Simulation summary

Q: What does HSE06 hybrid DFT give for a neutral vacant Se site in zinc selenide?
A: The ΔM_tot per vacancy is 0.00 μB.

Task: estimate the r2SCAN meta-GGA result for a neutral Si vacancy in Ho3GeSi4 in P-62c (remark: 4f moments left out).
Answer: ΔM_tot per vacancy 0.00 μB